| Compound | Case | Theory | Remark | ⁷¹Ga NMR quadrupolar coupling parameter C_Q [MHz] | Asymmetry η<sub>Q</sub> of the quadrupole coupling tensor |
|---|---|---|---|---|---|
| low-density amorphous InGaZnO<sub>4</sub> (4.75 g/cm³) | Ga atom (bonded to 4 O at 1.82 to 1.89 Å) (the lower in coupling of 2 such), defect-free, quenched sample 5 | DFT (r2SCAN) | such values missed their lab check; a learned potential made the glass | 14.4 | 0.33 |